Simulation summary

| formula | symmetry | system | method | mean IS (vs. InSb) [mm/s] |
|---|---|---|---|---|
| Ge2Sb2TaZr | P4mm | 121Sb Mössbauer spectrum | DFT (r2SCAN) | 0.64 |